Simulation summary

S at the Σ5 (210)[001] symmetric tilt grain boundary in bcc Mo, 1.13 solute atoms per nm² / RPBE (remark: the same calculation in r2SCAN missed its lab check) / most negative segregation energy among the sites, from the most stable site in bulk Mo (negative = attractive): -2.40 eV